DFT results

Task: estimate the HSE06 hybrid DFT result for the Al_Zr–C_O pair in monoclinic ZrO2 (charge +2, spin 1/2, on the O site with 3 Zr at a mean 2.09 Å, about C1 symmetry, nucleus: O with 1 C at 1.38 Å and 2 Zr at 2.13 to 2.19 Å, 1.38 Å from the atom with the most spin).
Answer: smallest-magnitude principal value of the ¹⁷O hyperfine tensor 4.09 MHz, principal component of A(¹⁷O) with the second-largest magnitude 5.82 MHz, ¹⁷O principal hyperfine coupling constant (largest in magnitude) -27.5 MHz and A_iso^core(¹⁷O) 6.91 MHz

Task: estimate the r²SCAN+rVV10 result for an adsorbed Sn5 cluster on an α-cristobalite SiO2(101) slab with areal densities of 2.4 nm⁻² for OSi(CH3)3 and 2.4 nm⁻² for OH (lowest-energy 3D or upright configuration) (remark: may include a change of the surface itself).
Answer: smallest Sn-Sn separation within the cluster 2.80 Å, shortest distance to a surface H atom 3.02 Å, Bader net charge on the supported cluster (positive = electron-deficient) 0.11 e, Hirshfeld net spin population N↑ − N↓ of the cluster 0.0 Bohr magnetons and cluster–support adhesion energy, E_adh (gas-phase cluster fixed in the adsorbed geometry as reference, positive for binding) 0.55 eV

Task: estimate the RPBE//rev-vdW-DF2 result for the reaction CH3CH(CH3)OH* → CH3C(CH3)OH* + H* on Mo(110) precovered with 2.9 (CH3)3CN per nm² (1.75 nm² cell).
Answer: apparent activation energy relative to the gas-phase reactant 2.75 eV

Q: What does transition-state theory on r²SCAN+rVV10 give for the reaction Si-O + HBr → Si-Br + H-O of one molecule with one Si-O bond in amorphous HfSiO4 network (at one 1.61 Å bond of the attacked SiO4 unit, selected for low transition-state energy, the leaving O bridging 1 Si and 1 Hf at an angle of 109°) (remark: not checked against measurements; a learned potential made the glass; other bonds change too; may be several orders of magnitude too high; the search is unsure in glasses with a metal; the molecule is no longer intact at the start; rough, as the saddle's unstable mode wasn't resolved; the attacked bond doesn't fully break; a higher saddle may lie on the way; no tunnelling or back reaction)?
A: The base-10 logarithm of the unimolecular rate constant in s⁻¹ for reaction of the pre-reactive complex at 25 °C is 3.1.

Task: estimate the harmonic transition-state theory on r²SCAN+rVV10//rev-vdW-DF2 result for the splitting of surface-bound Al(CH3)2Cl into surface-bound Al(CH3)2 and Cl on the Al/Ni-terminated (110) face of NiAl already carrying 7.5 CH3 adsorbates per square nanometer (slab area 0.94 × 10⁻¹⁴ cm² per cell) (remark: the same calculation in rev-vdW-DF2 missed its lab check on clean surfaces' barriers; the layer has a lower arrangement that the search missed; the barrier may be far too high, as the path may not begin at the reactant's lowest pose; the layer rearranges into a higher form than its reference, and a lower one may exist; any barrier to entering the layer is left out).
Answer: log10 of the reactive sticking probability at 300 °C, assuming no blocking by the layer -9.1

Q: What does rev-vdW-DF2//r²SCAN+rVV10 give for the etch step Br(g) → Br (on its neighbour Si), with the surface's Si-Si parted (the first reaction of Br• near the Si-Si dimer bond of (*Si)2(*SiF)SiF) on Si(100)-(2×1), with one F on each dimer atom (1.18 nm² cell) (remark: r2SCAN+rVV10 missed its lab check on barriers; a barrierless path may exist; a lower path may exist; another bond may react more easily; its electronic state is in doubt; other bonds change too; semilocal DFT tends to lower or remove radicals' barriers; the etchant has already bound at the start; the path was followed in a higher electronic state; the saddle may be that of another motion)?
A: The reaction barrier with respect to the path's starting point is 0.10 eV.

Q: What does rev-vdW-DF2 give for one Si adatom on a diamond(111) surface whose top C atoms each carry one H (remark: not checked against measurements)?
A: The E_ads (vs. isolated atom, negative = bound) is -0.505 eV.

Task: estimate the r²SCAN+rVV10 result for octafluorocyclobutane adsorbed on hydroxylated β-Ga2O3(010), with 5.8 terminal OH and 5.8 bridging OH per nm² (adsorbed without dissociation, 0.73/nm²) (remark: not checked against measurements).
Answer: adsorption energy, negative when adsorption is favourable -0.59 eV

Task: estimate the HSE06-D3(BJ) on r²SCAN+rVV10 geometries result for a single Br atom on freestanding graphene with one C monovacancy (remark: barely checked against measurements).
Answer: ΔE_trap at the deepest site (relative to a pristine-sheet adatom, negative if trapped) -1.81 eV

Task: estimate the r2SCAN meta-GGA result for an O atom (bonded to 3 In; 3.63 Å from the defect) at interstitial H (charge -1; as a hydroxyl; nearest metals Ga at 2.5 Å, In at 2.7 Å, Ga at 3.1 Å, In at 3.2 Å and Ga at 3.2 Å) in a-In-Ga-O (cation ratio In:Ga = 1:2) (remark: such values missed their lab check; a learned potential made the glass; the structure isn't a minimum in HSE06; metals trap two of the electrons, and in HSE06 such forms are almost never as stable as charge +1; includes a lasting rearrangement of the glass).
Answer: ¹⁷O quadrupole coupling constant (C_Q) 4.58 MHz and electric-field-gradient (EFG) asymmetry η 0.60

Q: What does PBE0-D3(BJ)/SMD//B3LYP-D4 give for the H2F3⁻ pathway for Si–O cleavage of the SiO_xN_y model cluster Si(NH2)2(OH)-OSiH3 in water (3 extra explicit H2O, [etchant] = 1 M, associative pathway) (remark: this method missed its lab check)?
A: The Gibbs free energy of association of the separated reactants into the reactant complex at 25 °C is -1.1 kJ/mol, the activation free energy from the separated reactants to the first transition state (Si–F bond formation) at 25 °C is 31.4 kJ/mol, the G_rel of the 1st intermediate (adduct, T = 25 °C, referenced to separated reactants) is -36.5 kJ/mol, the ΔG‡(TS2, H transfer) measured from the separated reactants at 25 °C is -11.3 kJ/mol, the ΔG(separated reactants → adduct Int2) at 25 °C is -32.4 kJ/mol and the free-energy change at 25 °C on going from the isolated reactants to the third transition state (formation of the Si-F bond) is -6.9 kJ/mol.

Task: estimate the optB88-vdW//rev-vdW-DF2 result for the reaction Rh(C2H4)2(acac)* + O* → Rh(C2H4)2* + CH3C(O)2CHC(CH3)O* on Rh(211) precovered with 7.9 O per nm² (1.78 nm² cell, acac: acetylacetonate) (remark: the same calculation in rev-vdW-DF2 missed its lab check on clean surfaces' barriers; the surface itself rearranges; the layer rearranges into a higher form than its reference, and a lower one may exist; the barrier may be too high, as the path starts above the reactants' lowest state; only an estimate, as no saddle converged).
Answer: activation barrier from reactants adsorbed at infinite separation 3.05 eV